{"compound": "monoclinic hafnium(IV) oxide", "system": "Nb_Hf-In_Hf, charge -1, spin 1/2, about C1 symmetry, nucleus: O with 1 Nb at 1.94 Å, 1 Hf at 2.10 Å and 1 In at 2.13 Å, 1.94 Å from the atom with the most spin", "method": "PBEsol on HSE06 geometries", "remark": "the sign means little, as η is near 1", "eQV_zz/h at the ¹⁷O nucleus [MHz]": -1.30}